DFT results

| Formula | System | Functional | Remark | Result |
|---|---|---|---|---|
| O vacancy near the SiO2/strained-Si0.75Ge0.25(001) interface, strain set by Si | 5.7 Å into the amorphous SiO2 from interface 1, total charge 0, reaction: Si-Si + H2O → Si-OH + H-Si | HISS + transition-state theory with a kT/h prefactor | one path at one site in one model; not checked against measurements | log10 of the zero-point-corrected forward rate per second (at 125 °C) -1.4; log10 of the zero-point-corrected forward rate per second (at 400 °C) 4.7; log10 of the zero-point-corrected reverse rate per second (at 125 °C) -30.1; log10 of the zero-point-corrected reverse rate per second (at 400 °C) -12.3 |
| an N dangling bond (backed by three Ga) near the interface of Si3N4 on the polar faces of GaN | 0.8 Å into the GaN from interface 2, the N face, (000-1), of GaN against Si3N4, total charge 0, reaction: N-H + H′2 → N-H′ + HH′ | r²SCAN+rVV10 + transition-state theory with a kT/h prefactor | one path at one site in one model; more than one step, with one saddle converged; not checked against measurements | log10 of the zero-point-corrected forward rate per second (at 125 °C) -7.1; log10 of the zero-point-corrected forward rate per second (at 400 °C) 1.3; log10 of the zero-point-corrected reverse rate per second (at 125 °C) -7.1; log10 of the zero-point-corrected reverse rate per second (at 400 °C) 1.3 |
| a Si dangling bond (backed by three C) near the interface of SiO2 on the polar faces of 4H-SiC (model 3) | 0.6 Å into the 4H-SiC from interface 1, the Si face, (0001), of 4H-SiC against SiO2, total charge +1, reaction: Si-H + H on an anion → bare Si + H2 | r²SCAN + transition-state theory with a kT/h prefactor | one path at one site in one model; the reactants have a lower arrangement; the same calculation in HSE06 missed its lab check | log10 of the zero-point-corrected forward rate per second (at 125 °C) 5.9; log10 of the zero-point-corrected forward rate per second (at 400 °C) 9.0 |
| oxygen vacancy (V_O) close to the interface between amorphous HfO2 and amorphous In3GaZn2O8 | 6.4 Å into the amorphous In3GaZn2O8 from interface 1, total charge +1, reaction: H in the O vacancy → the vacancy + H on a nearby anion | HISS + transition-state theory with a kT/h prefactor | one path at one site in one model; not checked against measurements | log10 of the zero-point-corrected forward rate per second (at 125 °C) -3.9; log10 of the zero-point-corrected forward rate per second (at 400 °C) 3.2; log10 of the zero-point-corrected reverse rate per second (at 125 °C) 5.5; log10 of the zero-point-corrected reverse rate per second (at 400 °C) 8.8 |
| oxygen vacancy (V_O) close to the interface between amorphous HfO2 and amorphous InGaZnO4 | 0.8 Å into the amorphous InGaZnO4 from interface 1, total charge +2, reaction: H in the O vacancy + H on a nearby anion → the vacancy + H2 | r²SCAN + transition-state theory with a kT/h prefactor | one path at one site in one model; not checked against measurements | log10 of the zero-point-corrected forward rate per second (at 125 °C) -3.2; log10 of the zero-point-corrected forward rate per second (at 400 °C) 3.6; log10 of the zero-point-corrected reverse rate per second (at 125 °C) 7.2; log10 of the zero-point-corrected reverse rate per second (at 400 °C) 9.7 |
| a Ge dangling bond (backed by two Ge and one Si) near the interface of SiO2 on relaxed Si0.25Ge0.75(001) | 0.5 Å into the Si0.25Ge0.75 from interface 2, total charge 0, reaction: Ge• + H2 → Ge-H + H | RPBE + transition-state theory with a kT/h prefactor | one path at one site in one model; the released atom ends up bonded, not free; more than one step, with one saddle converged; the same calculation in HSE06 missed its lab check | log10 of the zero-point-corrected forward rate per second (at 125 °C) -7.4; log10 of the zero-point-corrected forward rate per second (at 400 °C) 1.1 |
| oxygen vacancy (V_O) close to the interface between amorphous SiO2 and amorphous InGaZnO4 | 5.9 Å into the amorphous SiO2 from interface 2, total charge +1, reaction: Si-H-Si → Si-Si + H on a nearby anion | r²SCAN + transition-state theory with a kT/h prefactor | one path at one site in one model; not checked against measurements | log10 of the zero-point-corrected forward rate per second (at 125 °C) -14.1; log10 of the zero-point-corrected forward rate per second (at 400 °C) -2.8; log10 of the zero-point-corrected reverse rate per second (at 125 °C) -8.1; log10 of the zero-point-corrected reverse rate per second (at 400 °C) 0.7 |
| an O vacancy near the interface of amorphous HfO2 on amorphous Al2O3 | 0.9 Å into the amorphous HfO2 from interface 1, total charge 0, reaction: among the atoms of the O vacancy + H2, a step that breaks Hf-H, Hf-H and Al-H and forms Hf-H, Hf-H and Al-H | r²SCAN+rVV10 + transition-state theory with a kT/h prefactor | one path at one site in one model; a more direct path may be much lower; not checked against measurements | log10 of the zero-point-corrected forward rate per second (at 125 °C) -10.2; log10 of the zero-point-corrected forward rate per second (at 400 °C) -0.5; log10 of the zero-point-corrected reverse rate per second (at 125 °C) -10.2; log10 of the zero-point-corrected reverse rate per second (at 400 °C) -0.5 |
| •Si≡Si3 defect near the HfSiO4/Si(001) interface | 0.5 Å into the Si from interface 2, the lower (001) face of Si against HfSiO4, total charge +1, reaction: Si-H + H in a bond of the channel → bare Si + H2 | HISS + transition-state theory with a kT/h prefactor | one path at one site in one model; the H2 is bound to the site; the same calculation in HSE06 missed its lab check | log10 of the zero-point-corrected forward rate per second (at 125 °C) 2.7; log10 of the zero-point-corrected forward rate per second (at 400 °C) 7.1; log10 of the zero-point-corrected reverse rate per second (at 125 °C) 5.6; log10 of the zero-point-corrected reverse rate per second (at 400 °C) 8.8 |
| oxygen vacancy (V_O) close to the interface between amorphous HfO2 and amorphous InGaZn4O7 | 0.1 Å into the amorphous InGaZn4O7 from interface 2, total charge +2, reaction: H in the O vacancy + H on a nearby anion → the vacancy + H2 | r²SCAN + transition-state theory with a kT/h prefactor | one path at one site in one model; not checked against measurements | log10 of the zero-point-corrected forward rate per second (at 125 °C) 2.4; log10 of the zero-point-corrected forward rate per second (at 400 °C) 6.9 |
| Si(001)/Si4O5N2 interface | Si dangling bond (backed by three Si, a centre of the Pb family) near the interface, 0.9 Å into the Si from interface 1, total charge 0, reaction: Si-H + H′2 → Si-H′ + HH′ | HSE06 + transition-state theory with a kT/h prefactor | one path at one site in one model; this method missed its lab check | log10 of the zero-point-corrected forward rate per second (at 125 °C) -11.1; log10 of the zero-point-corrected forward rate per second (at 400 °C) -1.1; log10 of the zero-point-corrected reverse rate per second (at 125 °C) -10.1; log10 of the zero-point-corrected reverse rate per second (at 400 °C) -0.5 |
| near-interface O vacancy in a-SiO2/β-Ga2O3(-201) | 1.0 Å into the β-Ga2O3 from interface 1, total charge +1, reaction: H in the O vacancy → the vacancy + H on a nearby anion | r²SCAN + transition-state theory with a kT/h prefactor | one path at one site in one model; not checked against measurements | log10 of the zero-point-corrected forward rate per second (at 125 °C) -10.9; log10 of the zero-point-corrected forward rate per second (at 400 °C) -0.9; log10 of the zero-point-corrected reverse rate per second (at 125 °C) 10.4; log10 of the zero-point-corrected reverse rate per second (at 400 °C) 11.7 |